Simulation summary

1. rhombohedral BaTiO₃ (R3m): rev-vdW-DF2 (remark: doubtful: it includes the strain energy of another functional's geometry) energy relative to the P63/mmc structure -12.42 meV/atom
2. NaMgGaO₃ (C2/c): DFT-PBE formation energy -1.81 eV/atom
3. HfSe₂ (P2₁/c), ε_biax = -1% in the (100) plane: PET-OMAD-S (machine-learned potential) energy relative to the unstrained cell 1.787 meV/atom, mean in-plane stress, positive in tension -1.223 GPa
4. HfSi2N4 (Pm): GFN1-xTB (tight binding) volume 12.6 Å³/atom